Computed values

We ran GGA-PBEsol on MnFe4Pt4Ni [P4mm, #99] and found that its E_f is -0.15 eV per atom. We ran MS1 on Nb3MoN2 [P3m1, #156] and found that its E_f is -0.59 eV per atom. When Ga3As2Se [P-3m1, #164] is calculated with HSE (remark: doubtful: it includes the strain energy of another functional's geometry), the E_f is -0.19 eV per atom. We ran r2SCAN+rVV10 on GaAlNBi [Pmn2_1, #31] and found that its E_f is -0.20 eV per atom. We ran GGA-PBEsol on Fe7Ni [Cmmm] and found that its E_f is 0.01 eV per atom. We ran r²SCAN on Ni3Cu [Pmmn, #59] (remark: doubtful: it includes the strain energy of another functional's geometry) and found that its E_f is 0.06 eV per atom. When Sc3TlO [Pm-3m, #221] is calculated with r²SCAN, the E_f is -1.56 eV per atom. We ran LDA on ReRu3 [P6_3/mmc, #194] (remark: doubtful: it includes the strain energy of another functional's geometry) and found that its E_f is -0.09 eV per atom. We ran SevenNet-0 (machine-learned potential) on LaAuIn5 [P4/mmm] and found that its E_f is -0.39 eV per atom. We ran mBEEF on PtCu2 [P-3m1, #164] and found that its E_f is -0.14 eV per atom. When LiP2VS6 [P2/c] is calculated with LDA (remark: not the ground state; doubtful: it includes the strain energy of another functional's geometry), the E_f is -0.83 eV per atom. We ran r²SCAN on RuCuAl [Imma, #74] (remark: doubtful: it includes the strain energy of another functional's geometry) and found that its E_f is -0.15 eV per atom. We ran r²SCAN on Ga4NPAs2 [C2, #5] and found that its E_f is -0.32 eV per atom. When GaBN2 [R3m] is calculated with PET-OMat-S (machine-learned potential), the E_f is -0.48 eV per atom. We ran GGA-PBEsol on RuIn2 [Fddd, #70] and found that its E_f is 0.01 eV per atom. When C14H24Si2 [C2/m, #12] is calculated with LDA (remark: doubtful: it includes the strain energy of another functional's geometry), the E_f is -0.09 eV per atom.